Calculated properties

Calculations on the etch step (*C)2(*CF)CF + F(g) → (*C)(*CF)CF2 + *C• (F• breaking the C-C back bond) on diamond(100)-(2×1), with one F on each dimer atom (1.01 nm² cell) with r2SCAN+rVV10 (remark: this method missed its lab check on barriers; semilocal DFT tends to lower or remove radicals' barriers) yield an activation barrier (from the adsorbed state) of 2.67 eV, a transition-state energy (relative to the separated reactants) of 2.58 eV and a reverse barrier of 1.09 eV.
With RPBE//r2SCAN+rVV10, we obtain for the reaction SiHCl3(g) → SiHCl2* + Cl* (dissociative adsorption; SiHCl2 goes to the Ge atom and Cl to the B atom) at the two atoms of one dimer (bare Ge and bare B) on otherwise hydrogen-terminated Ge(001) 2x1 surface (surface cell area 2.56 nm²) (remark: r2SCAN+rVV10 missed its lab check on barriers) an activation barrier (from the adsorbed state) of 0.40 eV, a transition-state energy (relative to the separated reactants) of 0.74 eV and an overall barrier (largest rise from any state to a later one) of 0.74 eV.